Within revPBE, a two-dimensional (2D) nanosheet of boron antimonide (BSb) (in-plane εxx = εyy = +1.2%) is found to have an IP of 4.36 eV. A two-dimensional (2D) nanosheet of Sb2STe2 was studied in PBE+D2 (remark: doubtful), where its IP equals 5.72 eV. Within LDA, a two-dimensional (2D) nanosheet of BiAsSe2Te (in-plane εxx = εyy = -2%) (remark: doubtful) is found to have an IP of 5.96 eV. A sheet of BiSbTe3 (+0.5% biaxial strain in its plane) was studied in PBEsol, where its IP equals 5.18 eV. Within PBEsol, a sheet of GaS is found to have an IP of 6.25 eV. Within PBE, a two-dimensional (2D) nanosheet of Bi2SeTe2 is found to have an IP of 5.48 eV. A two-dimensional (2D) nanosheet of MoSeTe was studied in PBE (remark: doubtful), where its IP equals 5.50 eV. Within PBEsol, a two-dimensional (2D) nanosheet of ordered Zn0.5Cd0.5PS3 (in-plane εxx = εyy = +2%) is found to have an IP of 6.32 eV. A sheet of CdMnCl4 was studied in PBEsol+U, where its IP equals 7.36 eV. Within PBE, a two-dimensional (2D) nanosheet of ordered MoS1.5Se0.5 (remark: doubtful) is found to have an IP of 5.33 eV. Within r2SCAN, a two-dimensional (2D) nanosheet of thallium gallium sulfide (TlGaS2) (remark: doubtful) is found to have an IP of 5.79 eV. Within r2SCAN, a two-dimensional (2D) nanosheet of HfSSe (remark: doubtful) is found to have an IP of 6.20 eV. Within PBEsol, a sheet of PbO is found to have an IP of 4.69 eV. A two-dimensional (2D) nanosheet of BiSb3Se3Te3 (uniaxial strain εyy = +1%, y in-plane and ⊥ shortest lattice vector) was studied in HSE06@PBE (remark: doubtful), where its IP equals 5.71 eV. Within HSE06, a two-dimensional (2D) nanosheet of GeBi2STe3 (ΔL/L0 = +4.5% along the in-plane direction orthogonal to a shortest lattice vector, other dimensions clamped) (remark: doubtful: the k-points may have missed a band edge, or a crossing of bands) is found to have an IP of 5.64 eV. A two-dimensional (2D) nanosheet of Sb2Se2Te (ΔL/L0 = +2.25% along the in-plane direction orthogonal to a shortest lattice vector, other dimensions clamped) was studied in r2SCAN+D4, where its IP equals 5.70 eV.